Calculated properties

Task: estimate the r2SCAN+rVV10 result for the band of the Si-O stretch of OH bonded to Si (mixed with the motion of the slab's own bonds; bend of OH bonded to Si; the higher in wavenumber of 2 such; one mode per cell) at the reacting site before the step O-MoCl4* + H2O → O-MoCl3(OH)* + HCl (earlier: MoCl5 binds at O-H and loses Cl as HCl) on (101) surface of α-cristobalite SiO₂ with 4.9 Q³ silanols/nm² (computational cell 1.6 nm² in area).
Answer: average length of the stretching bonds 1.622 Å, bond-projected interatomic force constant in Cartesian coordinates 27.1 eV/Å² and band composition (share of the assigned motion) 41 %

Task: estimate the rev-vdW-DF2 result for the band of the symmetric Si-H stretch of SiH2 bonded to two Si (one mode per cell) at the reacting site before the step SiH2* → Si* + H2(g) (bridging the two atoms of one dimer (Si and Si)) on 2×1 Si(001) surface (clean except at the reaction site) (computational cell 2.4 nm² in area).
Answer: average length of the stretching bonds 1.495 Å

Task: estimate the r2SCAN+rVV10 result for the band of the symmetric N-H stretch of weakly hydrogen-bonded NH2 bonded to Si (one mode per cell) at the reacting site after the step N-H* + SiH3(NiPr2) → N-SiH3* + HNiPr2 on β-Si₃N₄(0001) covered with NH₂ (6.0 nm⁻²) and NH (6.0 nm⁻²) (computational cell 1.5 nm² in area) (remark: the product may have lower forms).
Answer: average length of the stretching bonds 1.011 Å, bond-projected interatomic force constant in Cartesian coordinates 41.9 eV/Å² and hydrogen-bonded H···N separation 2.26 Å

Task: estimate the r2SCAN+rVV10 result for the band of the B-Cl stretch of Cl bonded to B and Ru (mixed with the Ru-B stretch of B bonded to two Cl and three Ru; one mode per cell) at the reacting site after the step BCl3 → BCl2* + Cl* on adsorbate-free Ru(0001) (computational cell 1.0 nm² in area) (remark: the product may have lower forms).
Answer: average length of the stretching bonds 1.885 Å, bond-projected interatomic force constant in Cartesian coordinates 6.2 eV/Å² and band composition (share of the assigned motion) 47 %

Task: estimate the PBEsol result for the band of the symmetric N-H stretch of NH2 bonded to two Hf (4 modes per cell) on aminated monoclinic HfO2(001), with 3.8 bridging NH2 and 3.8 bridging OH per nm² (computational cell 1.1 nm² in area).
Answer: average length of the stretching bonds 1.024 Å

Q: What does PBEsol give for the band of the symmetric Ge-H stretch of GeH3 bonded to Ge (one mode per cell) at the reacting site after the step GeH4(g) → GeH3* + H* (at two bonded surface atoms (bare Ge and bare Ge)) on otherwise H-saturated Ge(110) surface (computational cell 1.4 nm² in area) (remark: the product may have lower forms)?
A: The average length of the stretching bonds is 1.539 Å.

Task: estimate the HSE06-D3(BJ) result for the band of the antisymmetric N-H stretch of weakly hydrogen-bonded NH2 bonded to Al (3 modes per cell) at the reacting site after the step N-H* + HfCl4 → N-HfCl3* + HCl on (10-10) face of AlN whose topmost Al atoms each carry one NH₂ and whose topmost N atoms each carry one H (computational cell 0.9 nm² in area) (remark: the product may have lower forms).
Answer: average length of the stretching bonds 1.011 Å

Q: What does PBEsol give for the band of the O-H stretch of hydrogen-bonded OH bonded to Ta (one mode per cell) on amorphous Ta2O5 with 4.7 OH per nm² (1.3 nm² cell) (remark: one small patch, and a learned potential made the glass)?
A: The average length of the stretching bonds is 1.010 Å.

Q: What does HSE06-D3(BJ) give for the band of the O-H stretch of hydrogen-bonded OH bonded to two Al (the 3rd highest in wavenumber of 3 such; one mode per cell) at the reacting site after the step O-H* + SiMe3Cl → O-SiMe3* + HCl on hydroxylated α-Al2O3(0001), with 15.3 bridging OH per nm² (1.4 nm² cell) (remark: the product may have lower forms)?
A: The average length of the stretching bonds is 0.959 Å.